DFT results

Compound & System & Method & H-F distance (forming bond) [Å] & H-F Mayer bond order (forming bond) \\
\hline
gas-phase protonolysis TS for TiF4 + CH3OH → Ti(CH3O)F3 + HF & singlet path & ωB97X-D3(BJ) & 1.13 & 0.51 \\